1. Si(001)-(2×1) slab with the remaining surface sites passivated by hydrogen, band of the antisymmetric Si-H stretch of SiH3 bonded to Ge (4 modes per cell) at the reacting site after the step Si2H6(g) → SiH3* + SiH3* (at the two atoms of one dimer (bare Ge and bare Ge)), 2.4 nm² per periodic cell: r²SCAN+rVV10 (remark: the product may have lower forms) harmonic frequency ω of the band's lowest-frequency mode 2214 1/cm, position of the band's highest-lying mode in the harmonic approximation 2221 1/cm
2. otherwise H-saturated Ge(110) surface, band of the rock of CH3 bonded to Si (mixed with the wag of SiH2 bonded to C and Ge; 2 modes per cell) at the reacting site after the step SiH3CH3(g) → SiH2CH3* + H* (at two bonded surface atoms (bare Ge and bare Ge)), 1.4 nm² per periodic cell: r²SCAN+rVV10 (remark: the product may have lower forms) harmonic frequency ω of the band's lowest-frequency mode 861 1/cm, position of the band's highest-lying mode in the harmonic approximation 884 1/cm
3. otherwise hydrogen-terminated 4H-SiC(11-20) surface, band of the bend of SiH bonded to three C (6 modes per cell) at the reacting site before the step SiH4(g) → SiH3* + H* (at two bonded surface atoms (bare Si and bare C)), 1.1 nm² per periodic cell: r²SCAN+rVV10 (remark: less sure, as it couples to atoms that were held) harmonic frequency ω of the band's lowest-frequency mode 771 1/cm, position of the band's highest-lying mode in the harmonic approximation 843 1/cm, harmonic frequency (E ⊥ surface) 787 1/cm, IR frequency in the harmonic approximation, with the E-field along the surface 803 1/cm
4. bare α-quartz SiO2(0001), closed by siloxane bridges, band of the antisymmetric deformation of CH3 bonded to N (mixed with the antisymmetric deformation of CH3 bonded to C; scissor of CH2 bonded to C and N; 8 modes per cell) at the reacting site after the step Hf(NEtMe)4 → Hf(NEtMe)3* + NEtMe*, 1.4 nm² per periodic cell: r²SCAN+rVV10 (remark: such values missed their lab check in r2SCAN+rVV10; the product may have lower forms) harmonic frequency ω of the band's lowest-frequency mode 1450 1/cm, position of the band's highest-lying mode in the harmonic approximation 1512 1/cm
5. otherwise H-terminated Si0.5Ge0.5(001)-(2×1), band of the umbrella of SiH3 bonded to Si (2 modes per cell) at the reacting site after the step Si2H6(g) → SiH3* + SiH3* (at the two atoms of one dimer (bare Si and bare Si)), 2.5 nm² per periodic cell: r²SCAN+rVV10 (remark: the product may have lower forms) harmonic frequency ω of the band's lowest-frequency mode 849 1/cm, position of the band's highest-lying mode in the harmonic approximation 865 1/cm, harmonic frequency (E ⊥ surface) 865 1/cm, IR frequency in the harmonic approximation, with the E-field along the surface 849 1/cm
6. (0001) surface of β-Si3N4 bearing 6.0 NH2 and 6.0 NH per square nanometer, band of the antisymmetric C-H stretch of CH3 bonded to O (mixed with the symmetric C-H stretch of CH3 bonded to C; 2 modes per cell) at the reacting site after the step N-H* + Hf(MeCp)2Me(OMe) → N-Hf(MeCp)2(OMe)* + CH4, 1.5 nm² per periodic cell: r²SCAN+rVV10 (remark: such values missed their lab check in r2SCAN+rVV10; the product may have lower forms) harmonic frequency ω of the band's lowest-frequency mode 3008 1/cm, position of the band's highest-lying mode in the harmonic approximation 3034 1/cm, harmonic frequency (E ⊥ surface) 3026 1/cm, IR frequency in the harmonic approximation, with the E-field along the surface 3011 1/cm
7. chlorinated α-Al2O3(0001), with 5.1 terminal Cl and 5.1 bridging OH per nm², band of the antisymmetric Al-O stretch of OH bonded to three Al (mixed with the skeletal bend at OH bonded to three Al; motion of the slab's own bonds; 7 modes per cell), 1.4 nm² per periodic cell: r²SCAN+rVV10 (remark: such values missed their lab check in r2SCAN+rVV10) harmonic frequency ω of the band's lowest-frequency mode 637 1/cm, position of the band's highest-lying mode in the harmonic approximation 652 1/cm
8. hydroxylated (001) surface of monoclinic HfO2 with 7.6 bridging OH groups per nm², band of the rock of CH3 bonded to Si (mixed with the antisymmetric Si-C stretch of CH3 bonded to Si; the 2nd highest in wavenumber of 3 such; 2 modes per cell) at the reacting site after the step O-H* + SiMe3(NMe2) → O-SiMe3* + HNMe2, 1.1 nm² per periodic cell: r²SCAN+rVV10 (remark: such values missed their lab check in r2SCAN+rVV10; the product may have lower forms) harmonic frequency ω of the band's lowest-frequency mode 748 1/cm, position of the band's highest-lying mode in the harmonic approximation 765 1/cm, harmonic frequency (E ⊥ surface) 753 1/cm, IR frequency in the harmonic approximation, with the E-field along the surface 763 1/cm
9. diamond(111) with 1 ML of H (one on each surface C atom), band of the bend of CH bonded to three C (mixed with the motion of the slab's own bonds; 8 modes per cell) at the reacting site before the step C-H* + SiMe3(NMe2) → C-SiMe3* + HNMe2, 0.9 nm² per periodic cell: r²SCAN+rVV10 harmonic frequency ω of the band's lowest-frequency mode 1247 1/cm, position of the band's highest-lying mode in the harmonic approximation 1281 1/cm
10. clean Si0.75Ge0.25(001)-2×1, band of the Si-H stretch of SiH2 bonded to two Si (2 modes per cell) at the reacting site after the step Si2H6(g) → Si2H5* + H* (at the two atoms of one dimer (bare Si and bare Si)), 2.4 nm² per periodic cell: r²SCAN+rVV10 (remark: the product may have lower forms) harmonic frequency ω of the band's lowest-frequency mode 2173 1/cm, position of the band's highest-lying mode in the harmonic approximation 2205 1/cm, harmonic frequency (E ⊥ surface) 2191 1/cm, IR frequency in the harmonic approximation, with the E-field along the surface 2182 1/cm
11. pristine Ru(0001), band of the bend of CH bonded to two C and Ru (mixed with the bend of NH bonded to C and Ru; C-C stretch of CH bonded to two C and Ru; the 4th highest in wavenumber of 7 such; 3 modes per cell) at the reacting site after the step aniline → NHPh* + H* (aniline dissociates at a bond to H), 1.0 nm² per periodic cell: r²SCAN+rVV10 (remark: such values missed their lab check in r2SCAN+rVV10; the product may have lower forms) harmonic frequency ω of the band's lowest-frequency mode 1115 1/cm, position of the band's highest-lying mode in the harmonic approximation 1151 1/cm
12. hydroxylated wurtzite ZnO(0001), with 5.6 bridging OH per nm², band of the bend of OH bonded to three Zn (the higher in wavenumber of 2 such; 4 modes per cell) at the reacting site before the step O-H* + MoO2Cl2 → O-MoO2Cl* + HCl, 1.1 nm² cell: r²SCAN+rVV10 (remark: such values missed their lab check in r2SCAN+rVV10; the slab has an unscreened polarization field) harmonic frequency ω of the band's lowest-frequency mode 547 1/cm, position of the band's highest-lying mode in the harmonic approximation 593 1/cm